| compound | space group | system | functional | remark | result | measured |
|---|---|---|---|---|---|---|
| SnMgLi2Se4 | I-42m, No. 121 | - | HSE06 | - | calculated energy band gap 2.5 eV | SnMgLi2Se4 (orthorhombic): band gap = 2.62 eV |
| Ag3SbSe4 | I-42m, No. 121 | - | HSE06 | - | calculated direct band gap 0.51 eV; bandgap calculated with spin–orbit coupling (SOC) 0.42 eV | - |
| (001)-oriented anti-Ruddlesden–Popper Bi2Ca4O surface | - | - | r2SCAN+rVV10 | - | γ_surf 0.5 J/m^2 | - |
| ZnPd2Hf | I4/mmm, No. 139 | neutral point defect V_Pd | r2SCAN with the RPA's correction | - | RPA-corrected palladium vacancy formation energy 2.43 eV | - |
| (110)-oriented Mn4Cu3GdO12 surface | Im-3, No. 204 | slab: large | r²SCAN | - | r2SCAN-calculated hydrogen adsorption energy ΔE_H -1.81 eV; r2SCAN-calculated chlorine adsorption energy ΔE_Cl -0.74 eV; E_ads(H) − E_ads(Cl) (r2SCAN) -1.07 eV | - |
| boron monoselenide (BSe) | P-3m1, No. 164 | - | HSE06 | - | volume per atom 19 Å3/atom | - |
| AlLiC | R-3m, No. 166 | - | r2SCAN+rVV10 | - | volume per atom 10 Å3/atom | - |
| CuPt2Sr3 | Pnma, No. 62 | - | r²SCAN | - | volume per atom 27 Å3/atom | - |
| (10-1)-oriented InBiS3 surface | P2_1/m, No. 11 | - | r2SCAN+rVV10 | - | γ_surf 0.4 J/m^2 | - |
| Zn4Be12Se15 | I-43m | - | r2SCAN+rVV10 | - | calculated direct band gap 2.66 eV | - |
| Cr2GeO6 | Pmn2_1, No. 31 | - | r²SCAN | - | density ρ 5.36 g/cm3; energy above the convex hull of competing phases 9 meV/atom; atomisation energy per atom 5.15 eV per atom; D(E_F) 0.08 per eV per atom | - |
| (101)-oriented WV2 surface | I4/mmm, No. 139 | - | r²SCAN | - | γ_surf 3.1 J/m^2 | - |
| (10-13)-oriented wurtzite gallium monoarsenide surface | P6_3mc, No. 186 | - | r²SCAN | - | γ_surf 0.8 J/m^2 | GaAs (zinc-blende, F-43m): surface energy = 0.86 J/m² ((110) face) |
| BiAlB2O6 | R-3, No. 148 | - | HSE06 | with spin-orbit coupling | energy above the convex hull of competing phases 32 meV/atom | - |
| Zr3SiC | Cmcm | - | r²SCAN | - | magnetization M 0.0 μB/atom | - |
| ScTe2 | P-3m1, No. 164 | - | r2SCAN+rVV10 | - | magnetization M 0.0 μB/atom | - |